First-principles data

compound & space group & case & functional & remark & surface energy [J/m2] \\
\hline
(103) ZnAl₂GeSb₄ surface & I4̄2m & - & DFT (r2SCAN) & - & 0.7 \\
RhTe3 & P21/c & (11-1) surface & r2SCAN+rVV10 & - & 0.6 \\
(100) CdSb₂ surface & P2₁/c & - & r2SCAN+rVV10 & - & 0.3 \\
(0001) BiHgSe surface & P3̄m1 & - & r2SCAN+rVV10 & - & 0.2 \\
(011) ordered Ba₀.₅Sr₀.₅YAlTiO₆ surface & Cm & - & DFT (r2SCAN) & - & 1.4 \\
(112̄6) RbPbNb₃WO₁₂ surface & R3m & - & DFT (r2SCAN) & perhaps lowered by a distortion & 0.7 \\
(001) Sr₆La₂Al₄O₁₅ surface & C2 & - & DFT (r2SCAN) & - & 0.9 \\
(101̄4) Ca₂Mg(CO₃)₃ surface & P3̄c1 & - & DFT (r2SCAN) & - & 0.5 \\
(122) K₂NaTeSe₂Cl surface & Amm2 & - & r2SCAN+rVV10 & - & 0.3 \\
(331) ErNbRu₂ surface & Fm3̄m & - & DFT (r2SCAN) & - & 2.2 \\
(100) ordered Mg₀.₅Cd₀.₅SnP₂ surface & I4̄ & - & r2SCAN+rVV10 & - & 0.9 \\
Si4C4O & P-3m1 & (01-12) surface & DFT (r2SCAN) & - & 2.9 \\
Rh4ZnAl3 & Im-3m & (211) surface & DFT (r2SCAN) & - & 2.5 \\
CuSbTe2 & P3m1 & (01-13) surface & DFT (r2SCAN) & - & 0.2 \\
(011̄1) SrZn₂N₂ surface & P3̄m1 & - & DFT (r2SCAN) & - & 0.7 \\
(134̄1) Rb₆BaBi₇O₂₁ surface & R3̄ & - & DFT (r2SCAN) & - & 0.9 \\
Li2Si3O7 & Cmc21 & (100) surface & DFT (r2SCAN) & - & 0.3 \\
(101) MgBeSe₂ surface & I4̄2d & - & DFT (r2SCAN) & - & 0.7 \\
(011̄2) ZnPdO₃ surface & R3c & - & r2SCAN+rVV10 & may be polar & 1.6 \\
(111) TaV₃B₆ surface & Amm2 & - & DFT (r2SCAN) & - & 2.8 \\
(110) Cs₂NdIO₆ surface & Fm3̄m & - & r2SCAN+rVV10 & - & 1.1 \\
(221) V₂MoSi surface & P4₂/mmc & - & DFT (r2SCAN) & - & 3.0 \\
(111) Lu₄Zr₃O₁₂ surface & P1̄ & - & r2SCAN+rVV10 & - & 1.2 \\
(132) V₂MnFe₆Al₃ surface & Immm & - & DFT (r2SCAN) & - & 2.5 \\